Computed values

We ran WC on MnHgCl2 [C2/m] (remark: doubtful: it includes the strain energy of another functional's geometry) and found that its formation energy from the elements is -0.69 eV per atom.
When Ti3Ta3C4N2 [P4mm] is calculated with HISS, the density of states within about 0.4 eV of the Fermi energy is 0.256 states/eV per atom.
When AgCd2GaSe4 [I-42m] is calculated with DFT (r2SCAN), the lowest zone-centre optic mode frequency (negative when imaginary) is 33.04 cm⁻¹, the lattice thermal conductivity (κxx + κyy + κzz)/3 at 300 K is 2.062 W/mK, the 300 K lattice thermal conductivity (LTC) transverse to the c axis is 2.055 W/mK, the lattice contribution to the c-axis thermal conductivity at 300 K is 2.076 W/mK and the directionally averaged lattice thermal conductivity at 300 K without isotope scattering is 2.073 W/mK.
When thortveitite (Sc2Si2O7) [C2/m] (-3% biaxial strain in the (100) plane) is calculated with hybrid DFT (HSE06), the calculated minimum direct energy gap is 6.763 eV, the energy difference ΔE with respect to the unstrained lattice is 17.63 meV atom⁻¹ and the average in-plane stress (σxx + σyy)/2 (tensile > 0) is -8.259 GPa.
When In3TiRh4 [P4/mmm] is calculated with DFT (LDA) (remark: doubtful: it includes the strain energy of another functional's geometry), the formation energy from the elements is -0.55 eV per atom.
We ran HSE06+BSE on CsY2TlSe4 [P-6m2] (+1% uniaxial strain along [0001], other dimensions held) and found that its RI at 589 nm (incl. excitons) is 2.811.
We ran PET-OMat-S (machine-learned potential) on B2 rhodium aluminide (+2% equibiaxial strain in (111), other strain components zero) and found that its lowest zone-centre optic mode frequency (negative when imaginary) is 237.8 cm⁻¹.
We ran DFT (r2SCAN) on potassium hexafluoroniobate(V) (KNbF6) [Fm-3m] and found that its calculated minimum direct energy gap is 6.218 eV.